{"compound": "MnPd2", "space_group": "Immm", "method": "r²SCAN", "remark": "not the ground state", "formation energy [eV/atom]": -0.38}
{"compound": "NiHgF6", "space_group": "R-3", "method": "GGA-PBEsol", "shear modulus (Hill average) [GPa]": 13.60, "Young's modulus (Hill average) [GPa]": 35.46, "elastic constant C11 [GPa]": 44.90, "elastic constant C12 [GPa]": 11.41, "elastic constant C13 [GPa]": 27.65}
{"compound": "MnFe2Ni", "space_group": "R-3m", "method": "r²SCAN", "lattice constant a [Å]": 2.606, "lattice constant c [Å]": 24.94, "density [g/cm³]": 7.653, "mean distance to the nearest neighbour [Å]": 2.530}
{"compound": "ordered CdS0.6Te0.4", "space_group": "I-4m2", "method": "r²SCAN", "remark": "without LO-TO splitting", "highest zone-center phonon [cm-1]": 264}